Computed values

* Ba3Ga3Si2NbO14 (space group P321), H replacing O (H_{O}) (site 1 of 3), H doping level: 2.38%: DFT-PBEsol calculated largest E_g near the Fermi energy 3.617 eV, calculated electronic gap between occupied and empty levels 0.000 eV
* Mo4As5P (space group Cm): PET-MAD-S 1.6 (machine-learned potential) atomic volume 17.4 Å³/atom
* NbRu5 (space group Cmmm), (100) surface plane, 7.6 Å thick film: vdW-DF3-opt1 work function φ 4.81 eV
* 3R-copper aluminum oxide, Zr replacing Cu (Zr_{Cu}), substituted fraction x = 1/16: r2SCAN+rVV10 net spin magnetic moment per cell 3 μB, maximum spin magnetic moment on a single atom 0.628 μB